Calculated properties

Q: What does GFN1-xTB (tight binding) give for wurtzite SiC (+1% (112̄0) biaxial strain)?
A: The calculated smallest direct gap is 4.106 eV.
As measured, unstrained SiC (cubic, F-43m) has a smallest direct gap of 6.0 eV (300 K).

Task: estimate the HSEsol result for antifluorite Mg₂Ge [No. 225].
Answer: calculated smallest direct gap 1.698 eV
In experiments on it, the smallest direct gap is 1.64 eV (antifluorite, E0 transition at k = 0, tentative assignment, electroreflectance).

Task: estimate the PBE0@PBE result for LiNaClBr [R3m] (+3% biaxial strain in the (0001) plane, other dimensions held).
Answer: calculated smallest direct gap 6.282 eV

Task: estimate the HSE06@PBE result for scheelite HfGeO₄.
Answer: calculated smallest direct gap 5.987 eV

Q: What does PBE0@PBE give for Bi2TeSe [P3m1] (remark: doubtful: the step to a band edge, which was taken from another method's bands, may not hold here)?
A: The calculated smallest direct gap is 0.894 eV.

Q: What does r2SCAN give for inverse perovskite Ca₃PbO?
A: The calculated smallest direct gap is 0.199 eV.

Q: What does HSE06@PBE give for GeSi2N4 [Cc] (-0.5% biaxial strain in the (010) plane)?
A: The calculated smallest direct gap is 4.774 eV.

Q: What does PBEsol give for a 2D slab of InGa₅Te₆ (strained +1.2% along both in-plane axes)?
A: The calculated smallest direct gap is 1.434 eV.

Q: What does PBE give for α-AlAsO₄ (under biaxial strain of +4.5% in the (0001) plane, other dimensions fixed)?
A: The calculated smallest direct gap is 3.833 eV.

Task: estimate the HSE06@PBE result for ordered W₀.₇₅Mo₀.₂₅O₃ [No. 8] (at p = 5 GPa).
Answer: calculated smallest direct gap 2.742 eV

Q: What does GFN1-xTB (tight binding) give for Ge7Si [Amm2] (remark: doubtful: the gap is so narrow that the bands may be crossed or inverted)?
A: The calculated smallest direct gap is 0.075 eV.

Task: estimate the PBE result for SnSi₅ [No. 44].
Answer: calculated smallest direct gap 0.577 eV